[DFT (r2SCAN)] Rh in Fm-3m, free-standing 0.43 nm diameter [100] nanowire, 4 atoms per repeat (remark: this method missed its lab check on elements' work functions; magnetic here, unlike the bulk, perhaps spuriously): work function = 4.03 eV